Calculated properties

compound & space group & method & ΔE$_f$ [eV per atom] \\
\hline
SbVC$_2$ & P6$_3$mc, No. 186 & PBE+D3(BJ) & 0.78 \\